DFT results

We ran HSE on the (010) surface of M'-type TaYbO$_4$ (5.3 Å film) (remark: 4f levels left out) and found that its valence band maximum below the vacuum level is 8.93 eV. When the (100) surface of Mg2SSe (space group Pmmn) (3.8 Å film) is calculated with GGA-PBEsol, the valence band maximum below the vacuum level is 5.38 eV. We ran HSE on the (100) surface of Ba4SbTe2Cl (space group I4/mmm) (6.9 Å film) and found that its valence band maximum below the vacuum level is 3.62 eV. When the (001) surface of rock-salt SrPo (16.9 Å film) is calculated with GGA-PBEsol, the valence band maximum below the vacuum level is 4.36 eV. We ran TM on the (010) surface of Ge2Bi2Se5 (space group Cm) (8.6 Å film) and found that its valence band maximum below the vacuum level is 4.64 eV. We ran SCAN on the (001) surface of BaAg2HfSe4 (space group I222) (12.8 Å film) and found that its valence band maximum below the vacuum level is 5.23 eV. We ran r2SCAN+D3(BJ) on the (001) surface of MgSrGe (space group Pnma) (16.9 Å film) and found that its valence band maximum below the vacuum level is 2.22 eV. When the (110) surface of Sn$_4$CdTe$_5$ (space group I4) (7.0 Å film) is calculated with GGA-PBEsol, the valence band maximum below the vacuum level is 4.21 eV. When the (001) surface of CaMgS2 (space group Cmcm) (16.4 Å film) is calculated with rev-vdW-DF2, the valence band maximum below the vacuum level is 5.38 eV. We ran r²SCAN on the (11-20) surface of Cd2Zn2S3Se (space group R3m) (6.0 Å film) and found that its valence band maximum below the vacuum level is 6.07 eV. When the (110) surface of SrHOI (space group Pnma) (9.2 Å film) is calculated with vdW-DF-cx, the valence band maximum below the vacuum level is 5.46 eV. When a 2D sheet of ZrSHBr is calculated with HSE (remark: doubtful), the valence band maximum below the vacuum level is 7.31 eV. When the (0001) surface of SiGe (space group P$\bar{6}$m2) (19.3 Å film, hydrogen-capped) is calculated with GGA-PBEsol, the valence band maximum below the vacuum level is 4.27 eV. We ran r2SCAN+rVV10 on the (10-11) surface of RaAs2O6 (space group P-31m) (10.4 Å film) and found that its valence band maximum below the vacuum level is 6.91 eV. When a 2D sheet of ZrHf$_4$S$_4$Se$_6$ (space group Cm) (2 layers) is calculated with r2SCAN+D3(BJ), the valence band maximum below the vacuum level is 6.08 eV. We ran optB88-vdW on the (100) surface of AuTlI$_6$ (space group C2/m) (14.7 Å film) and found that its valence band maximum below the vacuum level is 5.92 eV. When a neutral V$_{Hf}$ center in a sheet of ZrHf$_2$S$_2$Se$_4$ (27-atom cell) is calculated with GGA-PBEsol (remark: doubtful: the cell, or its vacuum, may be too small for this result), the valence band maximum below the vacuum level is 5.86 eV. We ran GGA-PBEsol on the (010) surface of Pb2SnS3 (space group Pmmn) (6.2 Å film) and found that its valence band maximum below the vacuum level is 3.74 eV. When a sheet of HfSn2PtSe8 (space group Cm) (1 layer) is calculated with rVV10, the valence band maximum below the vacuum level is 5.79 eV. When the (001) surface of Ca3TaN3 (space group Cmcm) (10.2 Å film) is calculated with r²SCAN, the valence band maximum below the vacuum level is 3.27 eV. We ran DFT-LDA on the (101) surface of HgAg$_2$I$_4$ (space group I$\bar{4}$2m) (17.0 Å film) and found that its valence band maximum below the vacuum level is 6.03 eV. When the (11$\bar{2}$0) surface of Al$_4$AsSb$_3$ (space group P3m1) (8.5 Å film) is calculated with r²SCAN, the valence band maximum below the vacuum level is 5.34 eV. We ran HISS on the (100) surface of Ag$_2$GeSSe$_2$ (space group Cmc2$_1$) (18.2 Å film) (remark: doubtful: this k-mesh is coarse for a metal) and found that its valence band maximum below the vacuum level is 6.26 eV. When a (11-20) film of In4P3As (about 10 Å thick ({110} on the underlying cubic axes), with N for the outermost As) is calculated with GGA-PBEsol, the valence band maximum below the vacuum level is 5.08 eV. When a 2D sheet of MgI$_2$ (space group R$\bar{3}$m) (2 layers) is calculated with r2SCAN+rVV10, the valence band maximum below the vacuum level is 6.71 eV. We ran HISS+SOC on the (100) surface of Al5P2AsSb2 (space group Imm2) (6.1 Å film) and found that its valence band maximum below the vacuum level is 5.80 eV. We ran MGGAC on the (010) surface of HgCd$_2$S$_2$Te (space group Imm2) (12.9 Å film) and found that its valence band maximum below the vacuum level is 5.55 eV. We ran GGA-PBEsol on the (100) surface of K2PtSb2 (space group Cmcm) (6.9 Å film) and found that its valence band maximum below the vacuum level is 2.56 eV. When the (010) surface of SnAuSbTe$_3$ (space group P2$_1$/m) (6.4 Å film) is calculated with HISS, the valence band maximum below the vacuum level is 5.17 eV. We ran DFT-LDA on a 2D sheet of ZrS$_2$ and found that its valence band maximum below the vacuum level is 6.51 eV. When the (11$\bar{2}$0) surface of LuNa$_3$Cl$_6$ (space group R$\bar{3}$) (14.0 Å film) is calculated with r²SCAN, the valence band maximum below the vacuum level is 7.38 eV. We ran r2SCAN+D3(BJ) on a sheet of Bi2SSe2 (space group R3m) (2 layers) (remark: doubtful) and found that its valence band maximum below the vacuum level is 6.40 eV.